First-principles data

Formula  Symmetry  Method  Theoretical band gap E$_{g}$ [eV]
As1 Ga1 In1 P1  P222$_{1}$  AK13  1.33
α-selenium dioxide  -  r2SCAN+D3(BJ)  4.05
Hf1 O8 Ru2 Ti1  Cmm2  DFT (r2SCAN)  0.00
Cr1 Hf4  I4/m  DFT (r2SCAN)  0.00